Computed values

Al atom inserted into amorphous TaN, initially placed in the largest voids and relaxed, averaged over sites by r²SCAN (remark: this method missed its lab check; a learned potential made the glass; some hops end in hardly any well; some hops don't start from their lowest state; single hops understate the barrier to diffusion) → energy barrier of the most facile single hop 1.31 eV, E_sol at the TS of the minimum-barrier hop (vs. bulk Al) 1.87 eV
clean ruthenium (0001) surface, full inhibitor layer of phenol (bound by phenol → C6H5O* + ½ H2), in-plane cell area 1.57 nm², areal density of 2.5 molecules/nm² by rev-vdW-DF2//r2SCAN+rVV10 (remark: r2SCAN+rVV10 missed its lab check on layers' densities and losses) → total reaction energy of the layer divided by its number of molecules -2.45 eV, reaction energy for returning the most weakly bound molecule to the layer -1.87 eV
the reaction H2O* + Cl* → HCl* + OH* on Al/Rh-terminated RhAl(110) by harmonic transition-state theory on r2SCAN+rVV10//rev-vdW-DF2 (remark: the same calculation in rev-vdW-DF2 missed its lab check on barriers) → log10 k_fwd (s⁻¹ per site, unit coverages) at 200 °C 2.8, log10 k_fwd (s⁻¹ per site, unit coverages) at 300 °C 4.7, log10 k_fwd (s⁻¹ per site, unit coverages) at 400 °C 6.1, log10 of the reverse rate constant in s⁻¹ at 300 °C, per site at unit coverages 11.8
gas-phase dissociative ionization e⁻ + Si(nPr)F3 → SiF3⁺ + nPr + 2 e⁻ by ωB97M-V//ωB97X-D3(BJ) (remark: not checked against measurements) → thermodynamic threshold (T = 0 K) 13.27 eV
Sn_W defect in a free-standing 2H-WSe2 monolayer by r2SCAN+rVV10 (remark: not checked against measurements) → formation energy when neutral (from α-Sn and bcc W) 4.17 eV
the Σ19 (116)[1-10] symmetric tilt grain boundary in fcc Rh by PBEsol (remark: not checked against measurements) → work of separation (W_sep) 4.57 J/m2
atomic Br adsorbate on non-crystalline Al2O3 with 7.2 OH per nm², 0.90 adsorbates per nm² by r2SCAN+rVV10 in VASP (remark: not checked against measurements; one small patch, and a learned potential made the glass; the surface is metastable, as it has a lower form) → adsorption energy (negative if bound) -1.06 eV, adsorption energy with respect to 1/2 Br2(g) 0.09 eV
clean (100) surface of TiN, reaction [C4H9S]* + WCl5 → Cl* + [C4H9S]WCl4 at a full inhibitor layer of butanethiol (bound by BuSH → C4H9S* + ½ H2; 5.6 per nm²), less one molecule per cell,, A = 1.78 nm², P = 10 Pa by transition-state theory on rev-vdW-DF2//r2SCAN+rVV10 (remark: not checked against measurements; from a constrained structure, not a true saddle; in the adsorbed product the ligand only bridges to the surface; other bonds change too; the reference layer relaxed to a lower form; the top may be a constrained point on the way into the layer; with estimated vibrations) → log10(k_rev/s⁻¹) at 400 °C 6.3